Simulation summary

When the Cr₂In(100) surface (I4/mmm) (d_slab = 9.0 Å) is calculated with r2SCAN+rVV10, the work function is 4.14 eV. We ran r2SCAN+D4 on the L12 MgAg₃(111) surface (d_slab = 4.7 Å) (remark: doubtful) and found that its work function is 4.07 eV. We ran DFT-LDA on the (110) surface of Ni2GeSi (Pmm2) (9.1 Å film) and found that its work function is 4.75 eV. When the (001) surface of C54 TiSi2 (Fddd) (12.7 Å film) is calculated with revPBE, the work function is 3.55 eV. In the lab, TiSi2 (Fddd) shows a work function of 4.1 eV.